Simulation summary

coesite (O$_2$Si), +1% equibiaxial strain in (100) / r²SCAN / m$_h$* (harmonic average over directions): 4.451 m_e / optical transition energy (median): 14.31 eV / energy difference ΔE with respect to the unstrained lattice: 1.256 meV per atom / mean in-plane stress (negative in compression): 2.161 GPa
AgC$_2$N$_3$ (Cmcm), +1% uniaxial deformation along [001] / LAK (remark: doubtful) / m$_h$* (harmonic average over directions): 1.123 m_e
BaPdS$_2$ (Cmcm) / TASK (remark: doubtful) / m$_h$* (harmonic average over directions): 1.281 m_e
Br$_3$HSi (P6$_3$) / MVS / m$_h$* (harmonic average over directions): 2.712 m_e